## amorphous GeSe2 network, one HF molecule
PBE0-D3(BJ) on r2SCAN+rVV10 geometries results
remark: not checked against measurements; a learned potential made the glass
solution energy E_sol at the lowest-energy site (gas-phase reference, negative = bound, median over 5 simulation cells): -0.39 eV

## amorphous TiO2 network, one triplet O2 molecule
rev-vdW-DF2 on r2SCAN+rVV10 geometries results
remark: not checked against measurements; a learned potential made the glass; the search can miss sites where the gas takes an electron or reacts
solution energy E_sol at the lowest-energy site (gas-phase reference, negative = bound, median over 5 simulation cells): 0.94 eV

## amorphous Zr2Al2O7 network, one triplet O2 molecule
r2SCAN+rVV10 results
remark: not checked against measurements; a learned potential made the glass; the search can miss sites where the gas takes an electron or reacts; in some cells the gas is partly an ion, which semilocal DFT favours, or some of the gas's spin passes to the glass
solution energy E_sol at the lowest-energy site (gas-phase reference, negative = bound, median over 5 simulation cells): 0.77 eV
ZPE-corrected solution energy at the most stable site (relative to the free gas, negative if bound, median of 5 cells): 0.82 eV

## amorphous WO3 network, one Ar atom
PBE0-D3(BJ) on r2SCAN+rVV10 geometries results
remark: not checked against measurements; a learned potential made the glass; its cells are open ones, with large voids; in some cells counted from a lower form of the glass
solution energy E_sol at the lowest-energy site (gas-phase reference, negative = bound, median over 3 simulation cells): -0.24 eV